With r²SCAN ΔSCF on r²SCAN+rVV10 geometries, we obtain for a surface Ni atom (bonded to 4 Si, and to C and Co of the adsorbate; level with the adsorbate-free surface's top heavy atom) beside intact adsorbed CoCp(CO)2 on bare NiSi(010), in the setting Pnma, whose b is the shortest axis (coverage 0.89 per nm²) (remark: its lab check passed, but had no case like this; the thin slab distorts; the surface is metastable, as it has a lower form; partly dissociated, with a bond stretched by over 18%; its calibration, in a metal, may not carry over; a bond of the surface opens) a core-level Ni 2p3/2 binding energy (from the Fermi level, calibrated to one measured line) of 853.51 eV.